Calculated properties

## SiHI₂ on the Si-terminated (110) surface of Mo₃Si
optB88-vdW//rev-vdW-DF2 results
remark: the same calculation in rev-vdW-DF2 missed its lab check; some starts fell apart, so it may be short-lived
reaction energy to form it from the gases HI, SiH₄ and H₂: -3.33 eV

## the gas-phase reaction Hf(CH3)2Cp2 + Si(OH)2(OSiH3)2 → Hf(OSi(OH)(OSiH3)2)(CH3)2Cp + CpH, second reactant: a molecular model of a geminal silanol; surface modeled: silica
transition-state theory with Eckart tunneling on ωB97M-V//ωB97X-D3(BJ) results
remark: not checked against measurements; part of the path wasn't followed, so the barrier may be higher
log10 per-collision reaction probability (HPL, 100 °C): -15.3
log10 per-collision reaction probability (HPL, 200 °C): -13.8
log10 per-collision reaction probability (HPL, 300 °C): -12.8
log10 per-collision reaction probability (HPL, 400 °C): -12.1